Simulation summary

formula, space group, case, theory, remark, result
tetragonal scandium silver copper fluoride (ScAgCu2F8), I-4, ε_biax = +3.6% in the (001) plane, DFT (PBEsol), -, average volume per atom 12.3 Å³ per atom
PtNi, R-3m, spins alternating (0001) planes, DFT (r2SCAN), doubtful: it includes the strain energy of another functional's geometry, energy with respect to the ferromagnetically initialized state 120.1 meV per Ni atom